Simulation summary

[HSE06 ΔSCF on r²SCAN geometries] am-InGaZnO4, Zn atom (neighbours O at 2.04, 2.06, 2.14 and 2.25 Å; H at 1.80 Å; nearest metal Zn at 2.74 Å; 1.8 Å from the defect) at an O vacancy holding one H (charge +1; as H on metal; the missing O was bonded to 1 In and 3 Zn; nearest metals Zn at 1.9 Å, Zn at 2.0 Å, In at 2.0 Å, Zn at 2.8 Å and Zn at 3.3 Å) (remark: not checked against measurements; a learned potential made the glass; includes a lasting rearrangement of the glass; without the cell's charged background, about 0.2 eV higher per unit of positive charge): Zn 2p core-level binding energy shift relative to the Zn average in the defect-free film = 0.59 eV
[ωB97M-V//r²SCAN+rVV10] amorphous SiO2 with a surface OH concentration of 4.1 × 10¹⁴ cm⁻², etch step (*O)3Si(OH) + HF(g) + HF(g) → (*O)2SiF(OH) + *OH + HF(g) (HF breaking the Si-O back bond, with a second HF as the proton's relay), at a site where one Si atom starts bonded to O at 1.59, O at 1.61, O at 1.64, O at 1.65 Å, 1.45 nm² cell (remark: not checked against measurements; one patch of a glass that a learned potential made; one site of one small amorphous model; the surface is metastable, as it has a lower form): co-adsorption energy of both molecules before reaction (negative if bound) = -1.13 eV, ΔEr from isolated reactants to desorbed products = -0.15 eV, energy of reaction at the most favorable site found, from isolated reactants to desorbed products = -1.39 eV, energy of reaction from the isolated reactants to the adsorbed products, without desorption = -0.46 eV
[CCSD(T)//ωB97X-D3(BJ)] gas-phase dissociation ZnMe → Zn + CH3 (remark: not checked against measurements): dissociation energy at 0 K = 0.66 eV
[scalar-relativistic LDA] N–Ir pair (neutral atoms, isolated), lowest electronic state found, relative to the separate atoms (remark: not checked against measurements): pair potential V(r) at r = 0.5 Å = 806.9 eV, pair potential V(r) at r = 0.6 Å = 441.1 eV, pair potential V(r) at r = 0.7 Å = 241.3 eV
[PBE0-D3(BJ) on r²SCAN+rVV10 geometries] BPSG with an atomic ratio B:P:Si = 3:2:14 (modeled as Si28B6P4O75), reaction Si-O + HF → Si-F + H-O of one molecule with one Si-O bond, lowest found in a search over such bonds (remark: the same calculation in r2SCAN+rVV10 missed its lab check on reaction energies; the glass is a bond-switching model): energy of reaction from the separated gas molecule and glass, negative when energetically favored = -0.60 eV
[transition-state theory on r²SCAN+rVV10] clean W(110), reaction Hf(NMe2)4 → C8H23HfN4* + H* (by C-H scission; Hf(NMe2)4 = tetrakis(dimethylamido)hafnium) at a full inhibitor layer of hexafluoroacetylacetone (enol) (bound by Hhfac → C5HO2F6* + ½ H2; 2.0 per nm²), less one molecule per cell,, 1.48 nm² cell, gas at 10 Pa (remark: not checked against measurements; with estimated vibrations): Arrhenius activation energy of the reaction from the adsorbed state at 250 °C = 0.32 eV, log10(A / s⁻¹) for the reaction from the adsorbed state at 250 °C = 13.1, log10 of the surface reaction rate constant relative to the adsorbed state, k in s⁻¹, T = 250 °C = 10.1, log10(k_rev/s⁻¹) at 250 °C = -4.2, log10 γ (γ = reaction probability per collision) at 250 °C = 0.0
[HSE06-D3(BJ)//r²SCAN+rVV10] 6-fold site of α-AlF3(01-12), ligand transfer F* + GeCl4 → Cl* + GeFCl3, which hands Cl to a top Al atom (originally bonded to 6 F), 1.92 nm² cell (remark: r2SCAN+rVV10 missed its lab check on barriers; a lower path may exist; the barrier may be largely the molecule's release from another site; the saddle may be that of another motion): activation energy from the adsorbed state = 0.98 eV, TS energy relative to separated reactants = 0.32 eV, ETS − E_products(ads) = 1.17 eV, overall activation energy with desorption included, taken as the largest climb from any state to a later one = 1.28 eV
[r²SCAN+rVV10] bare Ru(0001), reaction RuO4 → RuO4* (between the inhibitors) at a full inhibitor layer of butanal (bound by butanal → C4H7O* + ½ H2; 3.8 per nm²), 1.57 nm² cell (remark: not checked against measurements; the inhibitors move aside, over an unknown barrier): ΔE_rxn (separated reactants → adsorbed products) = -3.57 eV
[optB88-vdW//rev-vdW-DF2] reaction Ti(N(CH3)2)Cl2* → Ti(N(CH3)2)Cl* + Cl* on Al-terminated γ-TiAl(110) (remark: this method puts whole depositions too far uphill): ΔEr (each adsorbed species calculated separately) = 0.45 eV
[PBEsol (partly with r²SCAN force constants) + T-matrix and Boltzmann transport] wurtzite AlN (P63mc), interstitial Fe, neutral, 2 unpaired electrons, 1e20 defects/cm³, averaged over directions (remark: the same calculation in r2SCAN missed its lab check; leaves out scattering by the defect's spin or reorientation): suppression of the phonon thermal conductivity at 300 K = 61 %, 1/κ_defective − 1/κ_pristine at 300 K = 5.0 m K/kW
[HSE06 (relaxed in HSE06)] N_O in amorphous In-Zn oxide (In:Zn = 1:2), at an O site originally bonded to Zn at 2.02 Å, Zn at 2.04 Å, In at 2.09 Å, In at 2.16 Å (remark: a learned potential made the glass; not checked against measurements, and a related check on crystals missed; one site in one model): donor ionization energy (+/0) = 0.36 eV, (0/-) charge transition level below the CBM = 0.54 eV, (+/-) charge transition level above the VBM = 1.68 eV, (+/0) charge transition level above the VBM = 1.77 eV, acceptor ionization energy (0/-) = 1.59 eV
[ωB97M-V//ωB97X-D3(BJ)] H loss from SiHFClI⁺ to give SiFClI⁺ in the gas phase (remark: not checked against measurements): E_diss at 0 K = 1.82 eV